Within MACE-MPA-0 (machine-learned potential), InSb$_{2}$Se$_{4}$ (Cm) (R3m site ordering) (remark: doubtful: it includes the strain energy of another functional's geometry) is found to have an energy relative to the C2/m order with 40% unlike pairs of 18.89 meV/atom.